Simulation summary

- AlZr6Sb2 (P-62m, No. 189): r²SCAN number of 5p electrons per antimony atom in filled states 3.7, antimony 5p band centre (filled states only, Fermi level at zero) -3.55 eV
- Mg3Tl4Cl10 (I4/mmm, No. 139): r2SCAN+rVV10 number of 6s electrons per thallium atom in filled states 2.0, centre of gravity of the occupied Tl 6s states with respect to the top of the valence band -2.68 eV, number of 6p electrons per thallium atom in filled states 0.7, number of 3p electrons per chlorine atom in filled states 5.6, centre of gravity of the occupied Cl 3p states with respect to the top of the valence band -1.63 eV
- TaCrTe4 (C2/m, No. 12): r2SCAN+rVV10 number of 3d electrons per chromium atom in filled states 4.9, chromium 3d band centre (filled states only, Fermi level at zero) -2.34 eV, number of 5d electrons per tantalum atom in filled states 3.9, tantalum 5d band centre (filled states only, Fermi level at zero) -3.09 eV, number of 5s electrons per tellurium atom in filled states 1.8, tellurium 5s band centre (filled states only, Fermi level at zero) -11.41 eV
- Co5Ni4 (I4/mmm): r²SCAN number of 3d electrons per cobalt atom in filled states 7.7, cobalt 3d band centre (filled states only, Fermi level at zero) -2.96 eV, number of 3d electrons per nickel atom in filled states 8.8, nickel 3d band centre (filled states only, Fermi level at zero) -2.31 eV
- IrTi4Sb2 (I4/mcm, No. 140): r²SCAN number of 5p electrons per antimony atom in filled states 3.8, antimony 5p band centre (filled states only, Fermi level at zero) -3.18 eV
- Al3GaY2 (Pmm2, No. 25): r²SCAN number of 4d electrons per yttrium atom in filled states 2.3, yttrium 4d band centre (filled states only, Fermi level at zero) -2.10 eV, number of 4s electrons per gallium atom in filled states 1.0, gallium 4s band centre (filled states only, Fermi level at zero) -7.21 eV, number of 4p electrons per gallium atom in filled states 2.3, gallium 4p band centre (filled states only, Fermi level at zero) -2.89 eV
- Al6ZnFe5 (Cmmm, No. 65): r²SCAN number of 3d electrons per iron atom in filled states 6.9, iron 3d band centre (filled states only, Fermi level at zero) -2.81 eV, number of 3d electrons per zinc atom in filled states 9.9, zinc 3d band centre (filled states only, Fermi level at zero) -8.40 eV, number of 3p electrons per aluminum atom in filled states 2.5, aluminum 3p band centre (filled states only, Fermi level at zero) -4.48 eV
- InSc2AgTe4 (Cmcm, No. 63): r2SCAN+rVV10 number of 5p electrons per indium atom in filled states 1.2, number of 5s electrons per tellurium atom in filled states 1.8, tellurium 5s band centre (filled states only, Fermi level at zero) -11.84 eV, number of 5p electrons per tellurium atom in filled states 4.6, tellurium 5p band centre (filled states only, Fermi level at zero) -3.33 eV
- AlAg2Ba6 (Immm, No. 71): r²SCAN number of 5p electrons per barium atom in filled states 6.0, barium 5p band centre (filled states only, Fermi level at zero) -14.51 eV, number of 4d electrons per silver atom in filled states 9.9, silver 4d band centre (filled states only, Fermi level at zero) -4.97 eV, number of 3p electrons per aluminum atom in filled states 3.3, aluminum 3p band centre (filled states only, Fermi level at zero) -0.76 eV
- NiCaF4 (C2/c, No. 15): r2SCAN+U number of 3d electrons per nickel atom in filled states 8.1, centre of gravity of the occupied Ni 3d states with respect to the top of the valence band -1.77 eV, number of 2p electrons per fluorine atom in filled states 5.8, centre of gravity of the occupied F 2p states with respect to the top of the valence band -2.68 eV
- Pb2RhF7 (P21/c): r²SCAN number of 6s electrons per lead atom in filled states 1.9, centre of gravity of the occupied Pb 6s states with respect to the top of the valence band -5.61 eV, number of 6p electrons per lead atom in filled states 0.6, centre of gravity of the occupied Pb 6p states with respect to the top of the valence band -4.70 eV, number of 4d electrons per rhodium atom in filled states 7.1, centre of gravity of the occupied Rh 4d states with respect to the top of the valence band -1.88 eV
- PaCu2Ba2S5 (C2/m, No. 12): r²SCAN number of 5p electrons per barium atom in filled states 6.0, centre of gravity of the occupied Ba 5p states with respect to the top of the valence band -14.13 eV, number of 3d electrons per copper atom in filled states 9.7, centre of gravity of the occupied Cu 3d states with respect to the top of the valence band -3.27 eV, number of 6d electrons per protactinium atom in filled states 2.8, number of 5f electrons per protactinium atom in filled states 1.8
- C18H15FN2O2 (P-1): r2SCAN+rVV10 number of 2p electrons per carbon atom in filled states 2.8, centre of gravity of the occupied C 2p states with respect to the top of the valence band -5.07 eV, number of 1s electrons per hydrogen atom in filled states 0.7, centre of gravity of the occupied H 1s states with respect to the top of the valence band -5.89 eV, number of 2p electrons per oxygen atom in filled states 4.4, centre of gravity of the occupied O 2p states with respect to the top of the valence band -4.19 eV
- Co4U3Ge7 (I4/mmm, No. 139): r²SCAN number of 6d electrons per uranium atom in filled states 3.0, uranium 6d band centre (filled states only, Fermi level at zero) -3.49 eV, number of 5f electrons per uranium atom in filled states 2.9, uranium 5f band centre (filled states only, Fermi level at zero) -0.77 eV, number of 3d electrons per cobalt atom in filled states 7.9, cobalt 3d band centre (filled states only, Fermi level at zero) -1.92 eV
- IrRhLa2P2O2 (P-4m2, No. 115): r²SCAN number of 5d electrons per iridium atom in filled states 7.7, iridium 5d band centre (filled states only, Fermi level at zero) -4.23 eV, number of 3p electrons per phosphorus atom in filled states 3.5, phosphorus 3p band centre (filled states only, Fermi level at zero) -5.00 eV, number of 2p electrons per oxygen atom in filled states 4.6, oxygen 2p band centre (filled states only, Fermi level at zero) -4.35 eV
- AlZn2AuY (Imm2, No. 44): r²SCAN number of 4d electrons per yttrium atom in filled states 2.3, yttrium 4d band centre (filled states only, Fermi level at zero) -2.25 eV, number of 5d electrons per gold atom in filled states 9.6, gold 5d band centre (filled states only, Fermi level at zero) -5.32 eV, number of 3d electrons per zinc atom in filled states 9.9, zinc 3d band centre (filled states only, Fermi level at zero) -7.51 eV